DFT results

crystal & symmetry & method & volume after relaxation with a machine-learning interatomic potential instead of DFT [Å³/atom] & MLIP formation energy (MLIP-relaxed structure, no DFT relaxation) [eV/atom] & MLIP energy above competing phases (MLIP-relaxed structure, no DFT relaxation) [meV atom⁻¹] \\
\hline
IrSc$_{2}$Te$_{6}$ & P$\bar{3}$1m & a learned potential, on a structure that the potential relaxed and DFT didn't & 27.68 & -0.720 & 192 \\